Relaxed structures from a DFT study of O on As's site at the As core of the 30° Shockley partial in AlAs (F-43m)

They can include metastable forms and reference structures, such as a clean host or a free molecule. Learned potentials proposed many of the starting structures, and made any amorphous part.

The defect in the dipole's cell (Al288As287O, charge +1), relaxed in r2SCAN:
576
Lattice="21.4726 -19.6914 0.9582 20.3661 19.6914 -0.876 0 0 16.0645" pbc="T T T"
As 12.509 9.413 -0.377
Al 14.845 10.23 -0.254
Al 28.77 10.252 -0.31
As 17.217 6.149 -0.206
As 24.19 6.135 -0.176
Al 19.543 6.954 -0.173
Al 26.502 6.954 -0.231
As 19.506 9.409 -0.186
As 26.466 9.416 -0.233
Al 21.825 10.218 -0.181
As 14.872 12.693 -0.228
Al 17.204 13.512 -0.153
Al 24.125 13.485 -0.173
Al 24.265 3.678 -0.12
As 21.816 12.675 -0.144
As 24.147 15.942 -0.095
As 17.275 15.972 -0.063
Al 22.081 0.402 0.026
Al 15.301 0.467 0.032
Al 19.608 16.806 -0.04
As 13.016 -0.366 0.12
Al 26.913 -2.863 0.222
Al 13.507 -2.699 0.225
As 29.341 -6.958 0.382
As 31.693 -3.598 0.37
Al 31.67 -6.083 0.473
Al 10.561 -5.925 0.501
O 10.194 -4.067 0.519
As 8.367 -6.989 0.602
Al 6.075 -2.942 0.719
Al 34.048 -2.815 0.827
As 6.172 -0.47 0.857
Al 3.931 0.431 0.96
As 41.282 -0.423 1.066
Al 38.98 0.413 1.13
As 34.213 -0.369 1.225
As 4.25 2.872 1.205
Al 6.618 3.64 1.269
As 6.663 6.109 1.372
Al 34.542 3.766 1.475
As 34.576 6.223 1.511
As 32.237 3.03 1.634
Al 8.999 6.924 1.552
Al 11.343 10.263 1.608
As 9.667 -0.789 1.745
As 11.434 2.783 1.667
As 13.7 6.128 1.709
Al 29.954 7.02 1.657
As 29.929 9.473 1.679
Al 13.758 3.67 1.79
Al 27.728 3.686 1.827
As 20.704 6.131 1.842
As 27.664 6.151 1.77
Al 23.023 6.941 1.832
Al 16.034 6.952 1.791
As 16.015 9.411 1.767
As 22.981 9.397 1.823
Al 18.343 10.228 1.821
Al 25.294 10.203 1.786
As 25.261 12.656 1.823
As 30.083 -0.428 1.918
As 18.461 2.863 1.891
As 25.424 2.86 1.893
Al 20.783 3.676 1.902
As 18.355 12.688 1.858
Al 20.677 13.506 1.877
Al 23.053 16.798 1.944
As 23.261 -0.423 2.036
Al 25.569 0.402 2.002
As 20.736 15.967 1.964
Al 9.594 -3.249 2.126
As 16.314 -0.405 2.102
Al 11.783 0.376 2.093
Al 18.628 0.415 2.052
As 18.761 -16.813 2.208
Al 21.077 -15.988 2.169
As 21.143 -13.527 2.247
Al 21.143 -6.151 2.248
As 21.083 -3.693 2.179
Al 16.458 -2.858 2.201
Al 23.404 -2.877 2.181
Al 16.524 -12.684 2.308
Al 23.467 -12.714 2.255
As 23.491 -10.252 2.282
As 16.526 -10.226 2.334
Al 18.843 -9.422 2.284
Al 25.82 -9.441 2.324
As 18.821 -6.962 2.266
As 25.812 -6.978 2.295
Al 14.157 -6.179 2.325
As 14.108 -3.707 2.307
As 28.1 -3.692 2.27
Al 30.424 -2.831 2.306
Al 32.214 0.675 2.301
Al 11.85 -9.357 2.425
As 11.8 -6.854 2.42
Al 28.141 -6.151 2.365
As 30.495 -10.289 2.467
As 32.838 -6.949 2.513
Al 7.189 -6.233 2.624
As 7.268 -3.791 2.647
Al 35.181 -6.156 2.728
Al 7.539 0.327 2.745
As 35.241 -3.694 2.816
Al 37.594 -2.88 2.912
As 2.85 -0.43 2.973
Al 0.555 0.418 3.033
As 37.819 -0.424 3.116
Al 35.516 0.383 3.214
As 7.843 2.76 3.258
As 35.662 2.87 3.443
Al 33.415 7.041 3.526
Al 10.19 3.58 3.608
As 10.182 6.062 3.589
As 12.51 9.413 3.64
Al 31.144 3.832 3.674
As 31.098 6.27 3.661
Al 12.509 6.938 3.694
Al 28.766 10.244 3.706
As 14.947 2.858 3.833
As 28.89 2.863 3.823
As 17.21 6.134 3.812
As 24.189 6.132 3.838
Al 19.538 6.949 3.844
Al 26.5 6.953 3.783
As 19.509 9.407 3.83
As 26.462 9.41 3.783
Al 14.843 10.236 3.764
Al 21.83 10.223 3.837
As 14.864 12.701 3.791
Al 24.148 13.502 3.849
As 21.95 2.855 3.919
Al 17.282 3.679 3.882
Al 24.26 3.674 3.894
As 21.834 12.685 3.874
Al 17.197 13.515 3.869
As 24.234 15.967 3.909
As 26.692 -0.423 4.044
Al 22.102 0.401 4.033
Al 28.997 0.383 3.963
As 17.257 15.975 3.965
Al 19.588 16.805 3.984
As 19.799 -0.419 4.053
Al 15.096 0.418 4.085
As 22.228 -16.813 4.171
Al 17.6 -15.99 4.23
Al 24.56 -15.992 4.177
As 17.593 -3.696 4.209
As 24.577 -3.702 4.211
Al 19.913 -2.873 4.172
Al 26.901 -2.871 4.245
As 12.76 -0.423 4.213
As 17.664 -13.522 4.301
As 24.629 -13.532 4.264
Al 19.98 -12.707 4.262
Al 26.965 -12.727 4.324
As 26.998 -10.259 4.343
As 19.997 -10.243 4.291
Al 15.357 -9.418 4.346
Al 22.321 -9.431 4.286
As 15.328 -6.959 4.328
As 22.305 -6.971 4.265
Al 17.648 -6.155 4.268
Al 24.633 -6.16 4.289
Al 12.92 -2.868 4.307
As 13.033 -10.188 4.407
Al 29.33 -9.431 4.45
As 29.345 -6.953 4.397
As 10.621 -3.68 4.376
As 31.709 -3.589 4.381
Al 10.678 -6.152 4.503
Al 31.674 -6.078 4.487
As 8.382 -6.997 4.609
Al 6.196 -2.915 4.719
Al 34.087 -2.844 4.83
As 6.444 -0.454 4.826
Al 4.098 0.404 4.942
Al 32.285 0.675 4.89
As 41.217 -0.422 5.096
Al 38.919 0.418 5.167
As 4.276 2.859 5.211
As 34.424 -0.434 5.26
Al 6.627 3.649 5.261
As 6.669 6.118 5.371
Al 34.562 3.778 5.471
As 34.577 6.235 5.519
Al 9.004 6.929 5.56
Al 11.344 10.268 5.623
As 11.4 2.789 5.709
As 32.28 3.008 5.654
As 13.695 6.122 5.729
Al 29.944 7.016 5.688
As 29.927 9.461 5.699
Al 13.743 3.66 5.812
Al 27.716 3.683 5.817
As 27.655 6.144 5.784
Al 16.03 6.948 5.806
Al 23.025 6.942 5.847
As 16.015 9.409 5.78
As 22.985 9.399 5.839
Al 18.345 10.227 5.835
Al 25.298 10.207 5.802
As 25.286 12.662 5.839
As 18.466 2.862 5.904
As 25.413 2.855 5.906
Al 20.785 3.676 5.917
As 20.707 6.131 5.857
As 18.361 12.687 5.87
Al 20.683 13.509 5.888
Al 23.078 16.805 5.938
As 30.28 -0.361 5.96
Al 18.632 0.411 6.037
Al 25.534 0.398 6.034
As 20.756 15.97 5.966
As 16.332 -0.419 6.055
As 23.235 -0.429 6.064
As 18.745 -16.81 6.226
Al 21.065 -15.985 6.187
As 21.068 -3.696 6.196
Al 16.425 -2.871 6.205
Al 23.392 -2.882 6.198
As 21.136 -13.524 6.264
Al 16.524 -12.677 6.322
Al 23.461 -12.705 6.27
As 16.518 -10.219 6.349
As 23.49 -10.245 6.297
Al 18.836 -9.419 6.301
Al 25.822 -9.434 6.34
As 18.807 -6.96 6.283
As 25.82 -6.97 6.31
Al 14.169 -6.17 6.35
Al 21.131 -6.153 6.265
As 14.122 -3.712 6.273
As 28.126 -3.671 6.281
Al 30.454 -2.793 6.318
Al 11.652 0.398 6.289
Al 28.151 -6.137 6.38
As 30.497 -10.285 6.479
Al 11.88 -9.449 6.452
As 11.869 -7.002 6.454
As 32.835 -6.945 6.53
Al 7.226 -6.233 6.645
Al 9.532 -3.02 6.592
As 7.238 -3.787 6.722
Al 35.176 -6.152 6.755
As 35.228 -3.69 6.858
Al 37.579 -2.87 6.941
As 2.877 -0.42 6.921
Al 0.576 0.418 7.003
Al 7.374 0.432 6.966
As 37.766 -0.409 7.176
As 9.544 -0.621 7.258
Al 35.464 0.453 7.304
As 7.786 2.85 7.303
As 35.656 2.919 7.473
Al 10.165 3.614 7.635
As 10.174 6.088 7.608
Al 33.419 7.015 7.558
Al 31.121 3.764 7.667
As 31.107 6.216 7.67
Al 12.507 6.948 7.709
As 12.511 9.421 7.655
Al 28.761 10.229 7.722
As 14.97 2.863 7.844
As 28.855 2.883 7.83
As 17.217 6.144 7.826
Al 26.496 6.941 7.801
As 19.51 9.411 7.846
As 26.459 9.398 7.799
Al 14.848 10.235 7.778
As 14.874 12.698 7.804
Al 29.032 0.433 7.913
As 21.947 2.853 7.938
Al 17.291 3.692 7.893
Al 24.26 3.671 7.912
As 24.184 6.128 7.856
Al 19.543 6.954 7.859
Al 21.83 10.223 7.851
As 21.832 12.682 7.888
Al 17.206 13.516 7.88
Al 24.145 13.495 7.859
As 24.186 15.954 7.937
As 26.731 -0.416 8.031
As 17.282 15.976 7.97
Al 19.618 16.808 7.994
As 19.763 -0.418 8.076
Al 15.243 0.424 8.068
Al 22.075 0.397 8.058
As 22.233 -16.813 8.177
Al 24.564 -15.99 8.181
As 17.579 -3.69 8.223
As 24.585 -3.698 8.221
Al 19.897 -2.872 8.191
As 13.001 -0.461 8.159
Al 17.604 -15.978 8.255
As 17.661 -13.513 8.321
As 24.631 -13.531 8.271
Al 19.979 -12.702 8.281
Al 26.968 -12.731 8.334
As 19.995 -10.24 8.306
Al 22.32 -9.43 8.302
As 22.304 -6.969 8.279
Al 24.634 -6.157 8.303
Al 17.643 -6.149 8.293
Al 13.002 -2.923 8.309
Al 26.911 -2.866 8.252
As 26.998 -10.262 8.357
Al 15.353 -9.421 8.37
As 15.327 -6.961 8.36
As 29.341 -6.956 8.413
As 31.693 -3.596 8.402
As 13.037 -10.219 8.464
Al 29.33 -9.433 8.464
Al 10.729 -6.3 8.507
Al 31.67 -6.081 8.505
As 10.763 -3.887 8.511
As 8.394 -7.02 8.629
Al 6.117 -2.903 8.748
Al 34.047 -2.812 8.858
As 6.157 -0.433 8.889
Al 3.915 0.439 8.993
As 41.284 -0.42 9.1
Al 38.981 0.416 9.162
As 4.239 2.881 9.238
As 34.213 -0.365 9.257
Al 6.596 3.682 9.302
As 6.656 6.14 9.405
Al 34.539 3.775 9.516
As 34.569 6.233 9.563
Al 8.999 6.934 9.585
Al 11.345 10.268 9.641
As 11.443 2.823 9.695
As 32.236 3.032 9.669
As 13.707 6.142 9.74
Al 29.95 7.008 9.691
As 29.93 9.455 9.712
As 9.605 -0.629 9.8
Al 13.766 3.687 9.812
As 27.661 6.141 9.802
Al 16.039 6.96 9.821
As 16.02 9.418 9.798
Al 25.301 10.212 9.815
As 25.294 12.669 9.849
As 18.461 2.863 9.922
As 25.422 2.855 9.924
Al 20.781 3.677 9.934
Al 27.726 3.679 9.859
As 20.706 6.133 9.874
Al 23.025 6.945 9.864
As 22.987 9.402 9.855
Al 18.348 10.232 9.852
As 18.361 12.693 9.888
Al 20.683 13.511 9.905
As 30.084 -0.427 9.952
Al 25.568 0.399 10.034
As 20.755 15.971 9.996
Al 23.079 16.8 9.978
As 16.313 -0.413 10.127
As 23.261 -0.426 10.067
Al 11.784 0.413 10.074
Al 18.619 0.413 10.082
As 18.76 -16.811 10.239
Al 21.076 -15.987 10.201
As 21.083 -3.695 10.201
Al 16.432 -2.867 10.232
Al 23.404 -2.88 10.209
As 21.142 -13.526 10.278
Al 16.518 -12.68 10.345
Al 23.467 -12.713 10.286
As 23.489 -10.251 10.312
Al 18.837 -9.421 10.319
As 18.812 -6.962 10.3
As 25.812 -6.98 10.326
Al 21.136 -6.153 10.281
As 14.129 -3.707 10.336
As 28.099 -3.693 10.301
Al 30.423 -2.83 10.338
Al 32.214 0.677 10.335
As 16.517 -10.221 10.371
Al 25.82 -9.442 10.356
Al 14.168 -6.166 10.382
Al 28.14 -6.152 10.397
As 30.495 -10.28 10.5
Al 11.881 -9.442 10.506
As 11.867 -6.993 10.539
As 32.838 -6.945 10.545
Al 9.573 -3.019 10.5
Al 7.234 -6.22 10.649
As 7.269 -3.769 10.708
Al 35.181 -6.153 10.76
As 35.242 -3.692 10.846
Al 7.51 0.407 10.773
Al 37.595 -2.879 10.942
As 2.853 -0.427 11.014
As 37.82 -0.423 11.148
Al 0.557 0.418 11.069
Al 35.517 0.384 11.247
As 7.821 2.815 11.293
As 35.663 2.87 11.478
Al 10.184 3.59 11.633
As 10.182 6.071 11.623
Al 33.415 7.047 11.596
Al 31.144 3.834 11.71
As 31.098 6.271 11.699
Al 12.509 6.942 11.724
As 12.51 9.417 11.672
Al 28.768 10.246 11.731
As 17.211 6.136 11.843
Al 26.502 6.954 11.814
As 26.464 9.412 11.813
Al 14.844 10.238 11.795
As 14.865 12.703 11.822
As 14.947 2.859 11.86
As 21.952 2.857 11.95
As 28.89 2.864 11.858
Al 17.282 3.681 11.911
Al 24.262 3.676 11.925
As 24.191 6.134 11.87
Al 19.539 6.95 11.876
As 19.511 9.409 11.861
Al 21.832 10.225 11.867
As 21.837 12.687 11.901
Al 17.198 13.515 11.898
Al 24.152 13.505 11.868
Al 28.997 0.384 11.996
As 17.259 15.975 11.993
As 24.248 15.969 11.96
Al 19.59 16.805 12.01
As 19.805 -0.418 12.081
As 26.693 -0.423 12.077
Al 15.099 0.417 12.096
Al 22.106 0.404 12.063
As 22.226 -16.812 12.203
Al 24.556 -15.988 12.214
As 17.626 -3.698 12.219
As 24.578 -3.702 12.242
Al 19.934 -2.871 12.202
As 12.761 -0.431 12.202
Al 17.601 -15.989 12.263
As 17.665 -13.522 12.333
As 24.628 -13.529 12.299
Al 19.982 -12.707 12.295
As 19.998 -10.243 12.322
Al 22.322 -9.432 12.318
As 22.306 -6.971 12.295
Al 17.654 -6.155 12.313
Al 24.634 -6.161 12.321
Al 12.93 -2.875 12.313
Al 26.901 -2.871 12.277
Al 26.964 -12.723 12.367
As 26.997 -10.256 12.38
Al 15.357 -9.417 12.393
As 15.332 -6.959 12.387
As 29.345 -6.952 12.43
As 31.708 -3.588 12.414
As 13.032 -10.181 12.523
Al 29.33 -9.429 12.484
Al 10.681 -6.142 12.531
Al 31.674 -6.078 12.52
As 8.386 -6.995 12.649
As 10.64 -3.67 12.681
Al 6.213 -2.91 12.765
Al 34.086 -2.845 12.861
As 6.454 -0.45 12.855
Al 32.284 0.675 12.924
Al 4.106 0.403 12.985
As 41.219 -0.422 13.13
Al 38.921 0.417 13.2
As 4.275 2.859 13.246
As 34.424 -0.436 13.291
Al 6.626 3.646 13.312
As 6.669 6.114 13.417
Al 34.565 3.772 13.51
As 34.585 6.227 13.569
Al 9.004 6.927 13.597
As 11.391 2.768 13.737
As 32.28 3.008 13.688
Al 29.95 7.033 13.722
As 29.928 9.485 13.734
Al 11.344 10.266 13.656
Al 13.737 3.651 13.834
Al 27.719 3.692 13.849
As 13.69 6.115 13.759
As 27.661 6.156 13.816
Al 16.027 6.945 13.835
As 16.012 9.406 13.811
Al 25.294 10.2 13.831
As 18.47 2.868 13.935
As 25.417 2.861 13.938
Al 20.79 3.679 13.948
As 20.708 6.133 13.889
Al 23.026 6.942 13.878
As 22.981 9.396 13.871
Al 18.342 10.224 13.866
As 18.358 12.685 13.9
As 25.259 12.651 13.868
Al 20.68 13.507 13.916
As 30.28 -0.361 13.994
As 20.745 15.968 13.996
Al 23.063 16.803 13.967
As 16.344 -0.407 14.077
As 23.238 -0.426 14.096
Al 18.647 0.42 14.063
Al 25.537 0.403 14.066
Al 21.066 -15.986 14.22
As 21.081 -3.694 14.23
Al 16.509 -2.855 14.215
Al 23.401 -2.879 14.232
As 18.747 -16.811 14.258
As 21.139 -13.525 14.296
Al 23.463 -12.706 14.305
As 23.492 -10.244 14.33
Al 18.845 -9.422 14.337
As 18.821 -6.962 14.319
As 25.821 -6.969 14.344
Al 21.143 -6.152 14.299
As 14.193 -3.716 14.253
As 28.125 -3.67 14.314
Al 11.648 0.364 14.259
Al 16.53 -12.681 14.358
As 16.528 -10.223 14.386
Al 25.823 -9.433 14.377
Al 14.164 -6.177 14.405
Al 28.152 -6.136 14.413
Al 30.454 -2.793 14.351
As 30.496 -10.287 14.514
Al 11.851 -9.342 14.539
As 32.835 -6.947 14.562
As 11.803 -6.836 14.589
Al 7.188 -6.247 14.673
Al 35.176 -6.154 14.787
As 7.247 -3.807 14.787
As 35.227 -3.692 14.889
Al 9.595 -3.235 14.992
Al 37.579 -2.873 14.971
As 2.881 -0.424 14.958
Al 7.422 0.345 15
Al 0.579 0.417 15.038
As 37.768 -0.413 15.207
As 9.607 -0.767 15.308
Al 35.466 0.444 15.336
As 7.807 2.784 15.332
As 35.662 2.907 15.505
As 10.174 6.07 15.642
Al 33.415 7.032 15.589
Al 10.165 3.592 15.67
Al 31.122 3.769 15.699
As 31.108 6.225 15.702
Al 12.504 6.938 15.742
Al 29.033 0.437 15.946
As 14.976 2.887 15.875
As 28.857 2.889 15.862
Al 17.304 3.702 15.925
As 21.952 2.857 15.97
As 19.768 -0.413 16.107
As 26.732 -0.412 16.064
As 22.234 -16.814 16.211
Al 24.567 -15.995 16.217
Al 19.919 -2.866 16.227
Al 17.608 -15.983 16.287
As 24.632 -13.534 16.306
Al 19.984 -12.705 16.314
As 20.003 -10.242 16.339
Al 22.326 -9.429 16.336
As 22.312 -6.968 16.313
Al 24.639 -6.154 16.336
Al 17.661 -6.149 16.324
As 17.6 -3.686 16.258
As 24.587 -3.695 16.257
As 17.669 -13.518 16.353
Al 26.97 -12.737 16.376
As 26.998 -10.267 16.394
Al 15.362 -9.424 16.403
As 15.343 -6.962 16.392
As 13.035 -10.189 16.496
Al 29.329 -9.435 16.498
